Simulation summary

[r²SCAN] cobalt dioxide (CoO2), two-dimensional crystal (remark: doubtful: the run may have ended in a false, metastable or unconverged electronic or spin state): E_vac − EF = 8.09 eV
[GGA-PBEsol] tantalum(IV) sulfide (TaS2), two-dimensional crystal, +1.5% equibiaxial in-plane strain: E_vac − EF = 5.08 eV
[GGA-PBEsol] SbVN2Cl2, two-dimensional crystal, +0.8% equibiaxial in-plane strain: E_vac − EF = 5.69 eV
[r²SCAN] MoReSe4, two-dimensional crystal: E_vac − EF = 4.46 eV
[GGA-PBE] NbSSe, two-dimensional crystal, +2% equibiaxial in-plane strain (remark: doubtful): E_vac − EF = 6.05 eV
[r²SCAN] TiSeTe, two-dimensional crystal (remark: doubtful): E_vac − EF = 4.95 eV
[BLYP] SrHfTe6, sheet (remark: doubtful): E_vac − EF = 5.27 eV
[GGA-PBE] ordered TiS1.5Se0.5, two-dimensional crystal, fixed Mo2S3Se cell (remark: doubtful): E_vac − EF = 5.82 eV
[PBEsol+SOC] HfNbSe4, two-dimensional crystal, +1% in-plane uniaxial strain perpendicular to the shortest lattice vector, other dimensions fixed: E_vac − EF = 5.02 eV
[GGA-PBEsol] Nb3SnSe2S6, two-dimensional crystal: E_vac − EF = 5.33 eV
[DFT-LDA] SbI2, sheet: E_vac − EF = 4.79 eV
[GGA-PBE] ZrSnTe4, two-dimensional crystal: E_vac − EF = 5.15 eV
[GGA-PBE] HfTeO2, two-dimensional crystal: E_vac − EF = 3.80 eV
[optB88-vdW] TiSnTaSe6, two-dimensional crystal, fixed TiSnTaS6 cell (remark: doubtful): E_vac − EF = 5.17 eV
[r²SCAN] AuInTe2, two-dimensional crystal: E_vac − EF = 4.18 eV
[r²SCAN] chromium ditelluride (CrTe2), two-dimensional crystal, +1.6% uniaxial strain along the shortest lattice vector, other dimensions fixed: E_vac − EF = 5.50 eV